Task: estimate the LDA result for rhombohedral Sc4AlN5 (space group R-3m) (remark: doubtful: it includes the strain energy of another functional's geometry).
Answer: ΔH_f -2.41 eV atom⁻¹